Computed values

amorphous SiO2 with 4.1 OH per nm², reaction O-H* + Ru(C6H6)(chd) → O-Ru(C6H6)(chd·H)* (Ru(C6H6)(chd) = (benzene)(1,3-cyclohexadiene)ruthenium) at a full inhibitor layer of acetic acid (bound by AcOH + OH* → C2H3O2* + H2O; 3.4 per nm²), 1.45 nm² cell, gas at 10 Pa / transition-state theory on HSE06-D3(BJ)//r2SCAN+rVV10 (remark: not checked against measurements; a spectator ligand has slipped on or left its metal; one patch of a glass that a learned potential made; the slab has a lower form; with estimated vibrations) / Arrhenius activation energy for reaction from the adsorbed state (250 °C) 2.89 eV / log10 of the rate constant from the adsorbed state in s⁻¹ at 250 °C -15.3 / log10 of the reverse rate constant in s⁻¹ at 250 °C 0.9 / log10 of the forward turnover frequency in s⁻¹ at 250 °C, neglecting the reverse reaction -22.6